| Formula | Space group | Case | Theory | Remark | Conduction-band effective mass [m0] |
|---|---|---|---|---|---|
| triclinic C₂₂H₁₂N₂O₂S | P1̄, #2 | at 0.5 GPa | PBEsol+D3(BJ) | doubtful | 4.65 |
| rhombohedral AlGaInScSe₆ | R3, #146 | - | DFT-PBEsol | doubtful | 0.13 |
| hexagonal BeSe | P6₃/mmc, #194 | at 4 GPa | GLLB-SC | - | 0.39 |
| orthorhombic C₂H₃P | Cmc2₁, #36 | - | vdW-DF2 | - | 1.54 |